Computed values

With PBE, we obtain for Ga3Al3As4P2 [#8] an electron effective mass m* of 0.10 m0.
With PBE, we obtain for berlinite-type GaPO4 an a-axis length of 5.010 angstrom, a lattice parameter c of 11.26 angstrom, a calculated density of 3.353 g/cm³, a mean nearest-neighbour distance of 1.596 angstrom, a smallest first-neighbour distance of gallium of 1.840 angstrom and a distance from gallium to the furthest atom in its first coordination sphere of 1.848 angstrom. In the lab, GaPO4 (P3121) shows a = 4.874, c = 11.033 Å (α-quartz structure, 173 K, diffraction) and a density of 3.54 g/cm³ (trigonal (quartz form), X-ray density).
With r2SCAN, we obtain for RuCo11 [Pmm2] (-2% biaxial strain in the (001) plane) a magnetic moment of 1.64 μB per atom.
With PET-MAD-S 1.6 (machine-learned potential), we obtain for hexagonal La2O3 (under uniaxial strain of +1% in the [1-100] direction) a strain energy Es of 0.254 meV atom⁻¹ and a σ (uniaxial, tension positive) of 0.523 GPa.